Calculated properties

Within LDA, NiCuIn (Imma) (in the NiAuIn lattice) is found to have a net magnetic moment of 0.00 μB per atom.
rock-salt TiN (Fm-3m) (+1.5% isotropic strain within the (001) plane) was studied in r2SCAN, where its density equals 5.293 g/cm³, its mean distance to the nearest neighbour equals 2.104 Å, its shortest distance from Ti to its first shell of neighbours equals 2.104 Å, its longest distance from Ti to its first shell of neighbours equals 2.148 Å and its strain normal to the (001) plane equals -0.599 %. In the lab, unstrained TiN (face-centred cubic, Fm-3m) shows a density of 5.4 g/cm³ (298 K).
Within PET-OMat-S (machine-learned potential), corundum V2O3 (+2% equibiaxial strain in (11-20), other strain components zero) (remark: doubtful: it relaxed to a cell whose proportions differ from the given one's by over 8%) is found to have a lowest optical phonon at the zone centre (negative if imaginary) of 194.3 cm⁻¹.
CaN2Cl2 (C2/m) (+2.4% isotropic strain within the (001) plane) was studied in r2SCAN+D3(BJ) (remark: without LO-TO splitting), where its highest zone-center phonon frequency equals 2412 cm⁻¹.
Within PET-OMAD-S (machine-learned potential), Rb2HgSnTe4 (I-42m) is found to have a formation energy of -0.39 eV per atom.
alpha-rhombohedral B (-1.5% [11-20] uniaxial strain) was studied in r2SCAN, where its calculated smallest direct gap equals 1.921 eV. Experimentally, B (amorphous) has a smallest direct gap of 2.08 eV (298 K, onset of direct absorption, tentative assignment, 0.37 um film, optical absorption).
Mg2Cd3S5 (Imm2) (-1% biaxial strain in the (100) plane) was studied in PBEsol, where its volume equals 23.6 Å³ per atom.
Within LDA, Ga4N3As (P3m1) is found to have a volume of 13.5 Å³ per atom.